Computed values

amorphous In-Ga mixed oxide with a molar In-to-Ga ratio of 3:1, In atom (neighbours O at 2.10, 2.13, 2.14, 2.27, 2.28 and 2.29 Å; nearest metal In at 3.12 Å; 4.3 Å from the defect) at an O vacancy (charge +1; the missing O was bonded to 1 In and 2 Ga; nearest metals Ga at 1.7 Å, Ga at 2.2 Å, In at 2.2 Å, In at 3.2 Å and Ga at 3.2 Å) by LAK on r2SCAN geometries (remark: not checked against measurements; a learned potential made the glass; the isotropic part lacks core polarization; this form is never the stable one in HSE06) -> isotropic hyperfine interaction with the indium-115 nucleus 94.0 MHz, principal value of A(¹¹⁵In) with the smallest magnitude 89.0 MHz, principal value of A(¹¹⁵In) with the second-largest magnitude 90.0 MHz, largest-magnitude eigenvalue of the In-115 hyperfine matrix 102 MHz
ordered Hf0.5Zr0.5O2 (space group Pc, monoclinic), N_i defect, polar orthorhombic phase, Hf and Zr in alternate (001) planes, charge +2, spin 1/2, about C1 symmetry, nucleus: O with 1 N at 1.37 Å, 2 Hf at 2.25 to 2.27 Å and 1 Zr at 2.54 Å, 1.37 Å from the atom with the most spin by hybrid DFT (HSE06) -> isotropic part of the ¹⁷O hyperfine tensor -18.3 MHz, ¹⁷O axial hyperfine parameter b with A∥ = a + 2b -20.2 MHz, ¹⁷O quadrupole coupling constant -12.5 MHz, asymmetry parameter η 0.28, Voronoi atomic spin population ρ 0.104 electrons, Ns↑ − Ns↓ in the atom's PAW sphere 0.002 electrons
reaction Al(N(CH3)2)3* → Al(N(CH3)2)2* + N(CH3)2* on Al-terminated γ-TiAl(110) by optB88-vdW//rev-vdW-DF2 (remark: the same calculation in rev-vdW-DF2 missed its lab check) -> transition-state energy relative to the adsorbed reactant 0.62 eV, ETS relative to the gas-phase reactant -2.13 eV
subsurface interstitial O under the Al/Ir-terminated IrAl(110) surface, 2.0 O atoms/nm², most stable site up to 2.15 Å deep by rev-vdW-DF2 -> maximum host-atom displacement 0.32 angstrom, strain energy in the host matrix 1.57 eV